DFT results

crystal; space group; theory; remark; bulk modulus [GPa]
Ta3V2N5; P-6m2; PBEsol; -; 353
GaAlTe3; R32; PBEsol; -; 56
V6IrAu; Pm-3; MACE-MPA-0 (machine-learned potential); -; 188
SrAu2Ga; R-3m; vdW-DF2; doubtful: it relaxed to a cell whose proportions differ from the given one's by over 8%; 41
Ba2Ca2InGa3Al4; I4mm; PBEsol; -; 36
LaPt4Zn; Cmmm; HSE06; -; 164
Hg3SSe2; Cmc2_1; Stillinger-Weber (force field); -; 57
Ga5N2P2Sb; R3m; PET-OMat-S (machine-learned potential); -; 75
Ir2RhZn; I-4m2; SevenNet-0 (machine-learned potential); -; 246
Hf2AgIn; P4/mmm; HISS; -; 111
ordered In0.25Al0.75P0.25Sb0.75; Pmm2; HSE06; -; 59
HfNbSe2Te2; P-3m1; rVV10; -; 35
LaZrZn2Sb2; P-3m1; PBEsol; -; 74
TaZrWMo; F-43m; PBEsol; -; 210
ordered Mg0.5Cd0.5O; I-42d; PET-MAD-S 1.6 (machine-learned potential); -; 114
CsRbHfBr6; I-4; r²SCAN; doubtful; 12